Simulation summary

* low-density a-InGaZnO4 model with ρ = 5.24 g·cm⁻³, Zn atom (neighbours O at 1.97, 1.98 and 1.99 Å; nearest metal Ga at 2.89 Å; 1.79 Å from the defect) at an O vacancy holding one H (charge 0; as H on metal; the missing O was bonded to 1 Ga and 2 Zn; nearest metals Ga at 1.7 Å, Zn at 1.8 Å, Zn at 1.8 Å, In at 3.1 Å and Zn at 3.5 Å): LAK on r2SCAN geometries (remark: not checked against measurements; a learned potential made the glass; it may ionize in a larger cell; the isotropic part lacks core polarization; this form is never the stable one in HSE06) isotropic ⁶⁷Zn hyperfine coupling 280 MHz, principal ⁶⁷Zn hyperfine value (smallest in size) 271 MHz, principal ⁶⁷Zn hyperfine value (middle in size) 272 MHz, principal ⁶⁷Zn hyperfine value (largest in size) 298 MHz